First-principles data

| formula | system | method | remark | E$_{abs}$(C) relative to gas-phase CH$_{4}$ minus 2 H$_{2}$ (negative = energetically favorable) [eV] | energy relative to adsorbed C [eV] |
|---|---|---|---|---|---|
| interstitial C in the Mo(100) subsurface | 1.3 carbon atoms per nm², in the most stable of the sites lying 2.15 to 4.3 Å under the surface | BEEF-vdW on rescaled rev-vdW-DF2 geometries | the same calculation in rev-vdW-DF2 missed its lab check on pure metals | 2.21 | 2.31 |